Simulation summary

[r2SCAN ΔSCF on r2SCAN+rVV10 geometries] amorphous Ta₂O₅ surface at a coverage of 4.7 OH per nm², N atom (in C4H14N2OZr; bonded to 2 C and Zr; accepting an H bond from O) of the adsorbed product of the step O-Zr(NMe2)3* + H2O → O-Zr(NMe2)2(OH)* + HNMe2 (earlier: Zr(NMe2)4 binds at O-H and loses NMe2 as HNMe2), coverage 0.79 per nm² (remark: its lab check passed, but had no case like this; one small patch, and a learned potential made the glass; the surface is metastable, as it has a lower form; one NMe2 had taken a further hydrogen beforehand, which the equation doesn't show; the product may have lower forms): N 1s BE (vs. E_vac of the adsorbate-free surface, one-point calibration to experiment) = 402.94 eV
[r2SCAN ΔSCF on r2SCAN+rVV10 geometries] ruthenium (0001) bearing a complete H adlayer in the fcc positions, N atom (in a molecule with no bond to the surface; bonded to 2 C and Si; one of 2 alike) of intact adsorbed SiMe2(NMe2)2, coverage 0.99 per nm² (remark: its lab check passed, but had no case like this; at best metastable, as a reacted form is lower; the hole is probably overscreened in this small cell): N 1s binding energy (referenced to the Fermi level, calibrated to one measured line) = 398.12 eV
[PBEsol ΔSCF on r2SCAN+rVV10 geometries] GaN(10-10), with one F on each top Ga and one H on each top N, surface N atom (bonded to 3 Ga; accepting an H bond from N; 1.6 Å below the adsorbate-free surface's top heavy atom) beside reacted Hf(NMe2)4 (turned into C8H25HfN4 (with H from the slab, on F)), coverage 1.01 per nm² (remark: its lab check passed, but had no case like this; other products may be lower): N 1s BE (vs. E_vac of the adsorbate-free surface, one-point calibration to experiment) = 402.91 eV, N 1s BE shift from the substrate signal = -0.93 eV
[PBEsol ΔSCF on r2SCAN+rVV10 geometries] bare TiN(100), surface N atom (bonded to 5 Ti, and to Al of the adsorbate; 0.1 Å below the adsorbate-free surface's top heavy atom) beside the adsorbed product of the step AlMe2* → AlMe* + Me* (earlier: AlMe3 monomer dissociates at its bond to Me), coverage 0.86 per nm² (remark: its lab check passed, but had no case like this; the program warned about the relaxation's electronic state; the product may have lower forms): N 1s binding energy (referenced to the Fermi level, calibrated to one measured line) = 397.34 eV, N 1s BE shift from the substrate signal = -0.09 eV
[LAK ΔSCF on r2SCAN geometries] TaN(001)/amorphous HfO₂/TaN(001) with an excess of 4.8 O atoms nm⁻², N atom (bonded to 1 Al at 1.93 Å and 4 Ta at 2.16 to 2.37 Å; bonded to the added Al; 0.3 Å into the electrode from the electrode's outer plane) at Al on Ta's site (in the electrode's outer plane) in a stack (remark: atoms' shifts narrowly missed their lab check; one small model of the interface; the stack has a lower, rebuilt form): N 1s BE (vs. E_F, calibrated to one measured line) = 397.02 eV, N 1s binding energy shift with respect to the average peak position within the electrode without the defect = -0.95 eV
[HSE06 ΔSCF on r2SCAN+rVV10 geometries] AlN(10-10), with one NH2 on each top Al and one H on each top N, N atom (bonded to 2 C and Hf) of intact adsorbed Hf(NMe2)4, coverage 1.08 per nm² (remark: its lab check passed, but had no case like this): N 1s BE (vs. E_vac of the adsorbate-free surface, one-point calibration to experiment) = 401.26 eV, N 1s BE shift from the substrate signal = 0.32 eV
[HSE06 ΔSCF on r2SCAN+rVV10 geometries] dimerized Si(100) (2×1) fully covered by OH/H pairs, one per dimer, with the OH groups in line along one side of the row, N atom (in C4H12NSi; bonded to 2 C and Si; accepting an H bond from O) of the adsorbed product of the step O-H* + SiH2(NEt2)2 → O-SiH2(NEt2)* + HNEt2, coverage 0.85 per nm² (remark: its lab check passed, but had no case like this; the surface is metastable, as it has a lower form; the product may have lower forms): N 1s BE (vs. E_vac of the adsorbate-free surface, one-point calibration to experiment) = 403.50 eV
[PBEsol ΔSCF on r2SCAN+rVV10 geometries] OH-terminated bixbyite In₂O₃(111) with a bridging OH density of 3.4 nm⁻², N atom (in C8H25HfN4; bonded to 2 C and Hf; one of 2 alike) of reacted Hf(NMe2)4 (turned into C8H25HfN4 (with H from the slab, on In and O)), coverage 0.56 per nm² (remark: its lab check passed, but had no case like this; other products may be lower): N 1s BE (vs. E_vac of the adsorbate-free surface, one-point calibration to experiment) = 401.92 eV
[RPBE ΔSCF on r2SCAN+rVV10 geometries] bare Mo(110), N atom (in C8H20N2Si; bonded to 2 C and Si, and to Mo of the surface) of reacted SiH2(NEt2)2 (split into C8H21N2Si (on Mo) and H (on Mo)), coverage 0.65 per nm² (remark: its lab check passed, but had no case like this; other products may be lower): N 1s binding energy (referenced to the Fermi level, calibrated to one measured line) = 398.78 eV
[HSE06 ΔSCF on r2SCAN+rVV10 geometries] hydroxyl-covered β-Ga₂O₃(010) slab with 5.8 terminal and 5.8 bridging OH per nm² of surface, N atom (in C11H25HfN3; bonded to H, 2 C and Hf; donating an H bond to O) of reacted HfCp(NMe2)3 (turned into C11H25HfN3 (with H2 from the slab, on O)), coverage 0.73 per nm² (remark: its lab check passed, but had no case like this; other products may be lower): N 1s BE (vs. E_vac of the adsorbate-free surface, one-point calibration to experiment) = 405.04 eV
[PBEsol ΔSCF on r2SCAN+rVV10 geometries] uncovered (100) face of copper, N atom (in C6H16NSi; bonded to 2 C and Si) of reacted SiH3(NiPr2) (split into C6H16NSi (on Cu) and H (on Cu)), coverage 0.99 per nm² (remark: its lab check passed, but had no case like this; other products may be lower): N 1s binding energy (referenced to the Fermi level, calibrated to one measured line) = 398.06 eV
[r2SCAN ΔSCF] TiN(001)/amorphous Al₂O₃/TiN(001) with an excess of 5.2 O atoms nm⁻², N atom (bonded to 6 Ti at 2.11 to 2.27 Å; bonded to the added Ti; in the electrode's outer plane) at Ti on Al's site (2.2 Å into the amorphous Al2O3 from the electrode's outer plane) in a stack (remark: atoms' shifts narrowly missed their lab check; one small model of the interface; the stack has a lower, rebuilt form): N 1s BE (vs. E_F, calibrated to one measured line) = 396.68 eV, N 1s binding energy shift with respect to the average peak position within the electrode without the defect = -0.61 eV
[r2SCAN ΔSCF on r2SCAN+rVV10 geometries] β-Si₃N₄ (0001) surface without adsorbates, N atom (bonded to 3 Si) of intact adsorbed trisilylamine, coverage 0.67 per nm² (remark: its lab check passed, but had no case like this; the surface is metastable, as it has a lower form; at best metastable, as a reacted form is lower): N 1s BE (vs. E_vac of the adsorbate-free surface, one-point calibration to experiment) = 404.45 eV, N 1s BE shift from the substrate signal = 1.81 eV, N 1s initial-state shift vs. the substrate line = 1.76 eV, ΔBE_final(N 1s) vs. substrate peak = 0.05 eV
[RPBE ΔSCF on r2SCAN+rVV10 geometries] bare NiSi(010), in the setting Pnma, whose b is the shortest axis, N atom (bonded to H and 2 Si, and to Si of the surface) of intact adsorbed SiMe3(NHSiMe3), coverage 0.44 per nm² (remark: its lab check passed, but had no case like this; the thin slab distorts; the surface is metastable, as it has a lower form; at best metastable, as a reacted form is lower): N 1s binding energy (referenced to the Fermi level, calibrated to one measured line) = 399.45 eV
[HSE06 ΔSCF on r2SCAN+rVV10 geometries] bare (1̄11) surface of monoclinic ZrO₂, N atom (bonded to 2 C and Zr, and to Zr of the surface; one of 2 alike) of intact adsorbed Zr(NMe2)4, coverage 0.75 per nm² (remark: its lab check passed, but had no case like this; at best metastable, as a reacted form is lower): N 1s BE (vs. E_vac of the adsorbate-free surface, one-point calibration to experiment) = 402.71 eV
[r2SCAN ΔSCF on r2SCAN+rVV10 geometries] uncovered (111) face of platinum, N atom (in C2H6N; bonded to 2 C, and to 2 Pt of the surface) of the adsorbed product of the step Ti(NMe2)4 → Ti(NMe2)3* + NMe2*, coverage 0.94 per nm² (remark: its lab check passed, but had no case like this; the program warned about the relaxation's electronic state; the product may have lower forms): N 1s binding energy (referenced to the Fermi level, calibrated to one measured line) = 398.47 eV